First-principles data

formula & space group & system & theory & remark & result \\
\hline
Sc4SnGeS2 & P2/m & 1 + 1 superlattice & DFT-PBEsol & - & average distance from Ge to its 6 nearest neighbors 2.849 Å; average distance from Sn to its 6 nearest neighbors 2.908 Å \\
orthorhombic FeCo2Ni2Pt & Amm2 & SL with (m, n) = (1, 1) & DFT-PBEsol & - & average distance from Ni to its 12 nearest neighbors 2.531 Å \\
tetragonal CsNaZn2P2 & P4mm & - & DFT-PBEsol & - & volume 24 Å3/atom \\
orthorhombic CoNiPdInSb & Pmm2 & SL with (m, n) = (1, 1) & DFT-PBEsol & - & average distance from Pd to its 11 nearest neighbors 2.771 Å \\
orthorhombic MgHgCd2Se4 & P2221 & SL with (m, n) = (2, 2) & optB88-vdW & - & effective mass of electrons 0.06 m0 \\
trigonal Sr4Ag4AsPBi2 & P3m1 & SL with (m, n) = (1, 1) & WC & - & calculated energy band gap 0.0 eV \\
orthorhombic V5Pt & Cmmm & - & r2SCAN+SOC & - & average DOS within approximately ±0.4 eV of the Fermi level 0.813 states/eV per atom \\
NbMoRu2Co2 & P-6m2 & 1 + 1 superlattice & r2SCAN-L & doubtful: the average over energy may be far from the value at the Fermi level itself, and can even change the other way & average DOS within approximately ±0.4 eV of the Fermi level 0.698 states/eV per atom \\
orthorhombic HfVNi2Ge2 & Pmm2 & SL with (m, n) = (1, 1) & PET-OMat-S (machine-learned potential) & - & compression modulus 150 GPa \\
tetragonal Rh4Cu & I4/mmm & - & DFT-PBEsol & - & average DOS within approximately ±0.4 eV of the Fermi level 1.281 states/eV per atom \\
ScFeSiSe & C2/m & 2 + 2 superlattice & DFT-r2SCAN & - & volume 18 Å3/atom \\
Mg2Ga2S5 & - & two-dimensional crystal & HISS & - & E_vac − E_VBM 6.5 eV \\